Simulation summary

Al5PAs2Sb2 (Imm2) / r2SCAN / calculated band gap 1.30 eV
AuCuIn₄ (P4/mmm), ε_biax = +1% in the (110) plane / HSE06 / volume 22.7 Å³ per atom
Mg2CdZn3O6 (P3m1) / r2SCAN / lattice constant a 3.050 Å / lattice constant c 15.05 Å / density 6.205 g/cm³ / mean distance to the nearest neighbour 2.140 Å
HfSi₄C₅ (Cm), at the lattice parameters of GeSi₄C₅ / HSE06 / calculated band gap 0.00 eV
ZrV₂Nb₃ (Imm2) / r²SCAN+D3(BJ) / density of states within about 0.4 eV of the Fermi level 1.349 states/eV per atom
GdAsO4 (I41/amd), +1.12% shear strain between [110] and [001] / PBEsol / lowest optical phonon at the zone centre (negative if imaginary) 81.52 cm⁻¹
Ni₃Al₂Sn (P-3m1) / r2SCAN / density of states within about 0.2 eV of the Fermi level 0.307 states/eV per atom
Cd₈S₂Te₅Se (P1) / r2SCAN / energy of formation -0.64 eV per atom
In₃AlP₃Bi (Cm) / PBEsol / lowest optical phonon at the zone centre (negative if imaginary) 13.28 cm⁻¹
IrAlCu2 (P4mm) / PBEsol / density of states within about 0.2 eV of the Fermi level 0.298 states/eV per atom / mean Fermi velocity 6.165 10⁵ m/s / shear modulus (Hill average) 74.14 GPa / Young's modulus (Hill average) 197.3 GPa / elastic constant C11 230.8 GPa / elastic constant C12 178.8 GPa
NaKTa2S4 (P-3m1) / r2SCAN / energy of formation -1.35 eV per atom
Al₅N₂PAs₂ (R3m) / PBEsol / density of states within about 0.2 eV of the Fermi level 0.085 states/eV per atom